Simulation summary

HSE06 hybrid DFT run on trigonal Sn₄Ge₇C in P3m1 finished: calculated E_g = 0.00 eV
HSE06 hybrid DFT run on monoclinic MoVSi₃Ge in Cm, biaxially strained by +4.5% in the (100) plane finished: calculated E_g = 0.00 eV
HSE06 hybrid DFT run on orthorhombic AgK₂Sb in Cmcm finished: calculated E_g = 1.69 eV
HSE06 hybrid DFT run on Hg2MoWO8 in C2 finished: calculated E_g = 3.48 eV
HISS run on Li2MgSnS4 in P2/m, on the lattice of Li2MgSnSe4 finished: calculated E_g = 2.12 eV
N12-SX run on Ba2CdWO6 in I4/m, at 4 GPa finished: calculated E_g = 4.79 eV
PBEsol+SOC run on trigonal K₂FrF₃ in P3̄m1, under uniaxial strain of +2.4% in the [0001] direction, other dimensions fixed finished: calculated E_g = 4.94 eV
HSE06 hybrid DFT run on orthorhombic Mo₂TiReTe₈ in Pmm2 finished: calculated E_g = 0.00 eV